Simulation summary

* NaCl-type cesium bromide, ε_biax = -4.5% in the (001) plane: PBE+D4 lowest optical phonon at the zone centre (negative if imaginary) 57.27 cm⁻¹
* K₃Mn₂ZnF₉ in P4/mmm: PBE+U calculated gap between filled and empty bands at the mesh's k-points, which can be wider than the band gap (0 if under 0.1 eV) 2.25 eV
* Sr₃AsBi in Pm-3m: HSE06 calculated band gap 0.19 eV
* B2 ruthenium aluminide: PBEsol density of states within about 0.2 eV of the Fermi level 0.786 states/eV per atom, mean Fermi velocity 5.623 10⁵ m/s
* EuAu2Al2 in P4/nmm: PBE+U lattice constant a 4.461 Å, lattice constant c 10.70 Å
* TiSn3S7Se in P3m1: HSE06 calculated smallest direct gap 0.914 eV
* ordered AlP₀.₂As₀.₈ in R3m, cell parameters taken from Ga₅PAs₄: r2SCAN+D3(BJ) hole mass (harmonic mean over directions) 0.309 m_e
* Ni2GeSi in Pmn21, +2.4% uniaxial strain along [001]: PBEsol density of states within about 0.2 eV of the Fermi level 0.308 states/eV per atom
* ordered AgCd₀.₅Hg₀.₅AsS₃ in P1: PBEsol volume 21.5 Å³ per atom
* ZrSiC₂ in R3m, uniaxially strained by +1.5% along [0001]: r2SCAN lowest optical phonon at the zone centre (negative if imaginary) 143.1 cm⁻¹, mean electronic relative permittivity 12.57, long-wavelength refractive index (mean over directions) 3.545
* Pb₃Si₃P₈ in P-6: LDA (remark: doubtful: it includes the strain energy of another functional's geometry) energy of formation 0.34 eV per atom
* ordered PbZr₀.₅Hf₀.₅O₃ in P4/mmm: LDA volume 13.7 Å³ per atom